DFT results

Q: What does RPBE//rev-vdW-DF2 give for AlH2(acac)* → AlH2* + acac* on Ir(111) (acac: acetylacetonate) (remark: a bond is so stretched that an adsorbate may be little more than its pieces; the barrier may be far too high, as the path may not begin at the reactant's lowest pose)?
A: The intrinsic activation energy of the surface step, from the adsorbed reactant is 3.42 eV.

Q: What does RPBE//rev-vdW-DF2 give for the reaction MoCp2Cl2* → MoCpCl2* + (Cp)* on Mo(110) precovered with 1.7 (Cp) per nm² (A = 1.75 nm²) (remark: an adsorbed state may be short-lived; the path may rise further; only an estimate, as no saddle converged)?
A: The intrinsic activation energy of the surface step, from the adsorbed reactant is 0.70 eV.